Computed values

With PET-OMat-S (machine-learned potential), we obtain for a (110)-oriented surface of Heusler Ni2MnSb (6.3 Å film) a surface formation energy of 1.0 J/m2.

Calculations on the (001) surface of ZrTa2Si6 [C222] (13.4 Å film) with MACE-MPA-0 (machine-learned potential) yield a surface formation energy of 2.0 J/m2.

With DFT-PBE, we obtain for a (11-20)-oriented surface of Al5Cu2Ni2Pt [P3m1] (4.0 Å film) (remark: doubtful: it includes the strain energy of another functional's geometry) a surface formation energy of 1.6 J/m2.

Calculations on a (100)-oriented surface of Si3C [Pmn21] (8.4 Å film) with DFT-PBEsol yield a surface formation energy of 1.3 J/m2.

With DFT-PBEsol, we obtain for a (010)-oriented surface of Al3GaIn2P3As3 [Cm] (18.2 Å film) a surface formation energy of 0.8 J/m2.

Calculations on a (100)-oriented surface of NbRuO4 [Cmmm] (9.7 Å film) with optB88-vdW (remark: doubtful: it includes the strain energy of another functional's geometry) yield a surface formation energy of 1.5 J/m2.

Calculations on the (010) surface of CdZnO2 [Pmn21] (12.2 Å film) with DFT-PBEsol yield a surface formation energy of 2.1 J/m2.

With MACE-MPA-0 (machine-learned potential), we obtain for a (010)-oriented surface of Ni3CoSi2 [P21/m] (5.5 Å film) a surface formation energy of 2.2 J/m2.

With DFT-PBE, we obtain for a (100)-oriented surface of Al4CuRu [I422] (12.0 Å film) a surface formation energy of 1.6 J/m2.

Calculations on a (001)-oriented surface of TiHf2CN2 [I4/mmm] (6.9 Å film) with r²SCAN+SOC yield a surface formation energy of 1.2 J/m2.

Calculations on a (110)-oriented surface of β-AgLi [Pm-3m] (13.5 Å film) with rSCAN (remark: doubtful: it includes the strain energy of another functional's geometry) yield a surface formation energy of 0.6 J/m2.

Experiment gives SiO2 (amorphous) a mean surface energy of 0.26 J/m² (siloxane (Si-O-Si) surface). Calculations on a (110)-oriented surface of orthorhombic tridymite (SiO2) [C2221] (4.4 Å film) with DFT-PBE yield a surface formation energy of 0.5 J/m2.